| Compound | Space group | System | Functional | Relative permittivity εr (static, AMSET input) | Effective polar phonon energy [meV] |
|---|---|---|---|---|---|
| antifluorite Mg2Ge | Fm-3m | - | phonons at Γ and the response to a field (r2SCAN+rVV10) | 19.3 | 34 |
| HgGa4As4Se | R3m | - | phonons at Γ and the response to a field (r2SCAN+rVV10) | 15.5 | 14 |
| MgHg2CdS4 | I-42m | - | phonons at Γ and the response to a field (r2SCAN+rVV10) | 13.2 | 22 |
| Ga2SiSe | I-42d | - | phonons at Γ and the response to a field (r2SCAN) | 14.3 | 27 |
| ZnBeTe2 | P-4m2 | - | phonons at Γ and the response to a field (r2SCAN+rVV10) | 9.3 | 32 |
| AgMg2InS4 | Pmn21 | temperature: 600, bands: hse06, carriers: electrons, doping: 19 | phonons at Γ and the response to a field (r2SCAN) | 7.4 | 42 |
| Ag2Ga2TeSe3 | C2 | - | phonons at Γ and the response to a field (r2SCAN) | 11.1 | 24 |
| K2Mg2Si2O7 | P-31m | - | phonons at Γ and the response to a field (r2SCAN) | 7.6 | 68 |
| Bi2S3 | Pnma | - | phonons at Γ and the response to a field (r2SCAN+rVV10) | 65.8 | 27 |
| Cd3Te2Se | Cc | - | phonons at Γ and the response to a field (r2SCAN+rVV10) | 10.4 | 22 |
| BiAuSe | Pca2_1 | - | phonons at Γ and the response to a field (r2SCAN+D4) | 23.4 | 15 |
| Sc2UO6 | P42/mnm | - | phonons at Γ and the response to a field (r2SCAN) | 18.6 | 81 |
| MgBeGe2P4 | I-4 | - | phonons at Γ and the response to a field (r2SCAN) | 11.0 | 50 |
| K3SbSe3 | P2_13 | - | phonons at Γ and the response to a field (r2SCAN+rVV10) | 7.7 | 18 |
| RbCuHfSe3 | Cmcm | temperature: 600, bands: hse06, carriers: electrons, doping: 19 | phonons at Γ and the response to a field (r2SCAN) | 47.7 | 18 |
| zircon-type LuAsO4 | - | - | phonons at Γ and the response to a field (r2SCAN) | 9.5 | 57 |
| BeAs2 | I4122 | - | phonons at Γ and the response to a field (r2SCAN) | 19.0 | 49 |
| Cu2GaAlS4 | I-4 | - | phonons at Γ and the response to a field (r2SCAN) | 8.8 | 46 |
| K2ZrTe3 | P21/c | - | phonons at Γ and the response to a field (r2SCAN+rVV10) | 18.8 | 14 |
| Na2PdO2 | Immm | - | phonons at Γ and the response to a field (r2SCAN+rVV10) | 7.7 | 46 |
| ullmannite-type BiIrTe | - | - | phonons at Γ and the response to a field (r2SCAN) | 30.8 | 19 |
| ScInSe2 | R-3m | - | phonons at Γ and the response to a field (r2SCAN+rVV10) | 40.7 | 19 |
| FeSbSe | P21/c | - | phonons at Γ and the response to a field (r2SCAN+rVV10) | 34.6 | 37 |
| Cu3TaTe4 | P-43m | - | phonons at Γ and the response to a field (r2SCAN+rVV10) | 9.2 | 17 |